When WRuPtNi (I$\bar{4}$m2) is calculated with r2SCAN, the volume per atom is 13.7 A^3/atom.
When MgCu2SiS2Se2 (Fmm2) is calculated with PBEsol (remark: doubtful), the average ε$_∞$ is 7.712 and the n$_{avg}$ (long-wavelength limit, mean over directions) is 2.777.
We ran SevenNet-0 (machine-learned potential) on ScNi$_4$Au (F$\bar{4}$3m) (remark: without LO-TO splitting) and found that its highest optical phonon frequency at Γ is 322 1/cm.
We ran HSE06 on Ca$_3$VO$_4$ (P2/c) and found that its lowest q = 0 optical phonon frequency ν$_{opt}$ (minus sign if imaginary) is 176.3 1/cm.